DFT results

Pd2InTe in P-6m2; r2SCAN; enthalpy of formation -0.46 eV per atom